Q: What does r2SCAN+rVV10 give for C10H10Br4MnN2 (C2/c)?
A: The number of electrons in occupied 2p states per C atom is 2.6, the band center ε_2p − E_VBM of occupied C states is -6.34 eV, the number of electrons in occupied 4p states per Br atom is 5.7 and the band center ε_4p − E_VBM of occupied Br states is -1.87 eV.

Task: estimate the r2SCAN+rVV10 result for (NH4)2S2O8 (P21/c).
Answer: number of electrons in occupied 2p states per O atom 4.7 and band center ε_2p − E_VBM of occupied O states -2.82 eV

Q: What does r2SCAN+rVV10 give for La6SnBi5 (C2/m)?
A: The number of electrons in occupied 5d states per La atom is 2.0, the number of electrons in occupied 4f states per La atom is 0.1, the centroid of the occupied La 4f PDOS (E_F = 0) is -0.85 eV, the number of electrons in occupied 5s states per Sn atom is 1.4, the centroid of the occupied Sn 5s PDOS (E_F = 0) is -6.23 eV and the number of electrons in occupied 5p states per Sn atom is 3.0.

Task: estimate the r2SCAN result for KAlP2O7 (P2_1/c).
Answer: number of electrons in occupied 3p states per K atom 6.0, band center ε_3p − E_VBM of occupied K states -11.13 eV, number of electrons in occupied 3p states per Al atom 0.8, band center ε_3p − E_VBM of occupied Al states -5.59 eV, number of electrons in occupied 3p states per P atom 1.1 and band center ε_3p − E_VBM of occupied P states -5.44 eV

Task: estimate the r2SCAN result for TaMnFeAl (F-43m).
Answer: number of electrons in occupied 5d states per Ta atom 4.2, centroid of the occupied Ta 5d PDOS (E_F = 0) -2.65 eV, number of electrons in occupied 3d states per Mn atom 5.7, centroid of the occupied Mn 3d PDOS (E_F = 0) -2.99 eV, number of electrons in occupied 3d states per Fe atom 6.8 and centroid of the occupied Fe 3d PDOS (E_F = 0) -2.66 eV

Task: estimate the r2SCAN result for Sr2Rh2ZnGa (Ibam).
Answer: number of electrons in occupied 4p states per Ga atom 2.1 and centroid of the occupied Ga 4p PDOS (E_F = 0) -3.24 eV

Task: estimate the r2SCAN result for Y2Mg7 (R-3m).
Answer: number of electrons in occupied 4d states per Y atom 2.5 and centroid of the occupied Y 4d PDOS (E_F = 0) -1.09 eV

Task: estimate the r2SCAN result for K2HfF6 (C2/c).
Answer: number of electrons in occupied 3p states per K atom 6.0, band center ε_3p − E_VBM of occupied K states -9.48 eV, number of electrons in occupied 5d states per Hf atom 1.4, band center ε_5d − E_VBM of occupied Hf states -2.98 eV, number of electrons in occupied 2p states per F atom 5.6 and band center ε_2p − E_VBM of occupied F states -1.61 eV

Task: estimate the r2SCAN result for La3Rh7B2 (I4/mmm).
Answer: number of electrons in occupied 5d states per La atom 2.1, centroid of the occupied La 5d PDOS (E_F = 0) -2.32 eV, number of electrons in occupied 4f states per La atom 0.3, centroid of the occupied La 4f PDOS (E_F = 0) -1.69 eV, number of electrons in occupied 4d states per Rh atom 8.3 and centroid of the occupied Rh 4d PDOS (E_F = 0) -2.24 eV

Q: What does r2SCAN+U give for CdNiPuO6 (C2/c)?
A: The number of electrons in occupied 5f states per Pu atom is 4.7, the band center ε_5f − E_VBM of occupied Pu states is -2.12 eV, the number of electrons in occupied 2p states per O atom is 4.6 and the band center ε_2p − E_VBM of occupied O states is -2.66 eV.

Q: What does r2SCAN give for Ba2MgAgAu (P4/nmm)?
A: The number of electrons in occupied 5p states per Ba atom is 6.0, the centroid of the occupied Ba 5p PDOS (E_F = 0) is -14.34 eV, the number of electrons in occupied 4d states per Ag atom is 9.9, the centroid of the occupied Ag 4d PDOS (E_F = 0) is -5.02 eV, the number of electrons in occupied 5d states per Au atom is 9.9 and the centroid of the occupied Au 5d PDOS (E_F = 0) is -4.83 eV.

Q: What does r2SCAN+rVV10 give for In2UI4Cl2 (C2/m)?
A: The number of electrons in occupied 5s states per In atom is 2.0, the band center ε_5s − E_VBM of occupied In states is -2.99 eV, the number of electrons in occupied 5p states per In atom is 0.9, the number of electrons in occupied 6d states per U atom is 2.3, the number of electrons in occupied 5f states per U atom is 2.9 and the band center ε_5f − E_VBM of occupied U states is -0.76 eV.

Task: estimate the r2SCAN result for Hf3GeC (Cmcm).
Answer: number of electrons in occupied 5d states per Hf atom 3.0, centroid of the occupied Hf 5d PDOS (E_F = 0) -2.45 eV, number of electrons in occupied 4s states per Ge atom 1.3, centroid of the occupied Ge 4s PDOS (E_F = 0) -9.15 eV, number of electrons in occupied 4p states per Ge atom 3.1 and centroid of the occupied Ge 4p PDOS (E_F = 0) -3.01 eV

Q: What does r2SCAN+rVV10 give for C15H9Br2NO3 (P-1)?
A: The number of electrons in occupied 2p states per C atom is 2.7, the band center ε_2p − E_VBM of occupied C states is -4.87 eV, the number of electrons in occupied 1s states per H atom is 0.7, the band center ε_1s − E_VBM of occupied H states is -5.67 eV, the number of electrons in occupied 2p states per O atom is 4.3 and the band center ε_2p − E_VBM of occupied O states is -4.09 eV.

Q: What does r2SCAN give for Ba4Zn2Si21 (Ama2)?
A: The number of electrons in occupied 5p states per Ba atom is 6.0, the centroid of the occupied Ba 5p PDOS (E_F = 0) is -14.68 eV, the number of electrons in occupied 3d states per Zn atom is 9.9, the centroid of the occupied Zn 3d PDOS (E_F = 0) is -8.02 eV, the number of electrons in occupied 3p states per Si atom is 3.0 and the centroid of the occupied Si 3p PDOS (E_F = 0) is -4.41 eV.

Q: What does r2SCAN+rVV10 give for C10H20O3S2 (P-1)?
A: The number of electrons in occupied 3p states per S atom is 4.0 and the band center ε_3p − E_VBM of occupied S states is -2.25 eV.

Task: estimate the r2SCAN result for BaRuInGa2 (P4/mmm).
Answer: number of electrons in occupied 5p states per Ba atom 5.9, centroid of the occupied Ba 5p PDOS (E_F = 0) -14.18 eV, number of electrons in occupied 4d states per Ru atom 7.5, centroid of the occupied Ru 4d PDOS (E_F = 0) -2.77 eV, number of electrons in occupied 5s states per In atom 1.3 and centroid of the occupied In 5s PDOS (E_F = 0) -5.77 eV

Task: estimate the r2SCAN+rVV10 result for BaYAuTeSe2 (Cmcm).
Answer: number of electrons in occupied 5p states per Ba atom 6.0, band center ε_5p − E_VBM of occupied Ba states -13.57 eV, number of electrons in occupied 4d states per Y atom 1.9, number of electrons in occupied 5d states per Au atom 9.7, band center ε_5d − E_VBM of occupied Au states -4.25 eV and number of electrons in occupied 5s states per Te atom 1.8

Task: estimate the r2SCAN+rVV10 result for Ga2TeSeS (Cc).
Answer: number of electrons in occupied 4s states per Ga atom 1.1, band center ε_4s − E_VBM of occupied Ga states -7.10 eV, number of electrons in occupied 4p states per Ga atom 1.8, number of electrons in occupied 5s states per Te atom 1.7, band center ε_5s − E_VBM of occupied Te states -10.68 eV and number of electrons in occupied 5p states per Te atom 4.1

Task: estimate the r2SCAN result for TiTa3C2As2 (P3m1).
Answer: number of electrons in occupied 3d states per Ti atom 2.9, centroid of the occupied Ti 3d PDOS (E_F = 0) -2.97 eV, number of electrons in occupied 5d states per Ta atom 3.9, centroid of the occupied Ta 5d PDOS (E_F = 0) -4.12 eV, number of electrons in occupied 2p states per C atom 3.3 and centroid of the occupied C 2p PDOS (E_F = 0) -4.88 eV

Q: What does r2SCAN give for Ba2EuO4 (I4/mmm)?
A: The number of electrons in occupied 2p states per O atom is 5.0 and the centroid of the occupied O 2p PDOS (E_F = 0) is -1.76 eV.

Q: What does r2SCAN+U give for CrWO4 (P2_1/c)?
A: The number of electrons in occupied 3d states per Cr atom is 4.0, the band center ε_3d − E_VBM of occupied Cr states is -2.81 eV, the number of electrons in occupied 5d states per W atom is 3.2, the band center ε_5d − E_VBM of occupied W states is -4.99 eV, the number of electrons in occupied 2p states per O atom is 4.9 and the band center ε_2p − E_VBM of occupied O states is -4.47 eV.

Q: What does r2SCAN give for Ba2PtHfO6 (Fm-3m)?
A: The number of electrons in occupied 5p states per Ba atom is 5.9, the band center ε_5p − E_VBM of occupied Ba states is -11.07 eV, the number of electrons in occupied 5d states per Pt atom is 7.6, the band center ε_5d − E_VBM of occupied Pt states is -3.85 eV, the number of electrons in occupied 5d states per Hf atom is 1.9 and the band center ε_5d − E_VBM of occupied Hf states is -3.83 eV.

Q: What does r2SCAN give for Na6AgCl8 (Fm-3m)?
A: The number of electrons in occupied 4d states per Ag atom is 9.6, the centroid of the occupied Ag 4d PDOS (E_F = 0) is -3.15 eV, the number of electrons in occupied 3p states per Cl atom is 5.7 and the centroid of the occupied Cl 3p PDOS (E_F = 0) is -2.15 eV.